| crystal | space group | functional | remark | DFT-r2SCAN reaction barrier for H2 dissociation starting from the free molecule and clean surface [eV] | r2SCAN activation energy for dissociation of adsorbed H2 [eV] | ETS(H2 dissociation, r²SCAN) [eV] |
|---|---|---|---|---|---|---|
| PbLu2S4(001) slab | Pnma, orthorhombic | r²SCAN | on (001), next to Lu and S | 1.34 | 1.51 | 1.34 |